Calculated properties

According to r²SCAN, ZrPtGa (P63/mmc) (+1.5% uniaxial strain along [11-20]) (remark: without LO-TO splitting) has a top zone-centre optical mode of 256 cm⁻¹. According to AM05, AgLaMg4 (P4/mmm) has an atomic volume of 23.1 Å³/atom. At the r²SCAN level, SnSi3 (P-4m2) (at 0.5 GPa) shows an atomic volume of 23.2 Å³/atom. According to HSE06, Ti2Rh4Ni2B (I4/mmm) has a computed VBM–CBM gap of 0.00 eV. According to MACE-MPA-0 (machine-learned potential), MgInZr8Ag2 (I4/mmm) (on the lattice of MgInZr8Cu2) has a lowest optical phonon frequency at Γ (imaginary shown as negative) of 72.01 cm⁻¹. At the PET-OMat-S (machine-learned potential) level, MgNb2Ru3 (P4/mmm) shows a bulk modulus B0 of 163 GPa. At the HISS level, CdZn3S4 (P-43m) (remark: doubtful: it includes the strain energy of another functional's geometry) shows an enthalpy of mixing ΔH_mix from the F-43m end members ZnS and CdS of 16.40 meV per atom. According to HSE06+D3(BJ), SnSe2 (R-3m) has a computed direct gap Eg,dir of 1.237 eV. When SnSe2 (phase not stated) is measured, the smallest direct gap is 1.97 eV (single crystal, 77 K, allowed direct transitions, n-type, optical absorption). According to r²SCAN, CoTiSb (P4/nmm) has a ΔEf of -0.36 eV/atom. According to PBEsol, Ir10WTa (C2/m) has a θD^el of 435.3 K. At the WC level, Cu2PtMn (I4/mmm) shows a computed VBM–CBM gap of 0.00 eV. According to r²SCAN, KBrCl2 (R-3m) has a bulk modulus B0 of 15 GPa. According to PBEsol, K4CuP2S8 (P-1) has a ΔEf of -0.82 eV/atom. At the TASK level, Al3InN3As (Pm) shows a density of electronic states g(E) within roughly 0.2 eV on either side of the Fermi level of 0.022 states/eV per atom. At the HSE06 level, MoSbF6 (R-3) (remark: doubtful: it relaxed to a cell whose proportions differ from the given one's by over 8%) shows a max. atomic spin moment ms of 2.021 μ_B. At the r²SCAN level, Rb2H2Te (C2/c) ((100) plane strained biaxially by +1.6%) shows a lowest optical phonon frequency at Γ (imaginary shown as negative) of -70.99 cm⁻¹, a mean high-frequency relative permittivity of 3.260 and a n∞ (orientational average) of 1.806. According to r²SCAN, Sn2Se (P63/mmc) has a lowest optical phonon frequency at Γ (imaginary shown as negative) of -93.43 cm⁻¹. At the HSE06 level, Sn2GeSi (I-42d) shows a computed VBM–CBM gap of 0.60 eV. According to PBEsol, PtTiSr (P4/nmm) has a ΔEf of -0.63 eV/atom. According to PBEsol, RuRb2ClBr5 (I4mm) has a volumetric mass density of 4.382 g/cm^3, a mean NN distance of 2.694 Å, a length of lattice vector a of 7.237 Å, a lattice parameter c of 10.23 Å and an average of the 12 shortest interatomic distances from the Rb site of 3.620 Å. At the r²SCAN level, CdSiP2 (I-42d) shows a ΔEf of -0.28 eV/atom. Experimentally, it has a formation enthalpy of -108.8 kJ/mol. At the r²SCAN+D3(BJ) level, Ti2S4Br3Cl (P1) shows a highest phonon frequency at q = 0 for the cell used in the calculation of 595.1 cm⁻¹. At the DD-r²SCANH level, Pt2Hf3SSe9 (P3m1) shows a computed direct gap Eg,dir of 1.657 eV. At the r²SCAN level, CdSiN2 (I-42d) ((001) plane strained biaxially by -2.4%) shows a lowest optical phonon frequency at Γ (imaginary shown as negative) of 130.9 cm⁻¹, a mean high-frequency relative permittivity of 5.282, a n∞ (orientational average) of 2.298 and a birefringence Δn (ne − no) of -0.060.